Simulation summary

According to r2SCAN+U shifted to the HSE06 gap, monoclinic Ca$_{3}$Co$_{2}$Si$_{4}$O$_{14}$ in No. 8 has a refractive index at long wavelengths of 1.71, an electronic permittivity of 2.92, a refractive index at 589 nm of 1.75, a birefringence at long wavelengths of 0.061, a birefringence at 589 nm of 0.078 and a Abbe number of 21.